| formula | symmetry | method | first-order pressure coefficient of the electronic gap [meV/GPa] | theoretical derivative of the band gap with respect to ln V [eV] | theoretical a_V (lowest direct gap) [eV] | B [GPa] |
|---|---|---|---|---|---|---|
| C14H30N8O4Pt | P-1 | r2SCAN+rVV10 | -52.6 | 0.90 | 1.20 | 17.0 |